DFT results

Q: What does r²SCAN give for an O atom (bonded to 1 In and 2 Ga; 3.40 Å from the defect) at an O vacancy (charge 0; the missing O was bonded to 3 Ga; nearest metals Ga at 1.5 Å, Ga at 1.7 Å, Ga at 2.6 Å, Ga at 3.4 Å and Zn at 3.4 Å) in a-In–Ga–Zn–O with cation ratio In:Ga:Zn = 1:2:1 (remark: not checked against measurements; a learned potential made the glass; with the core hole its sign may differ)?
A: The initial-state contribution to the O 1s binding energy shift from the average over O atoms in the defect-free film is -0.44 eV and the defect-induced initial-state shift in the O 1s binding energy of the same atom is -0.25 eV.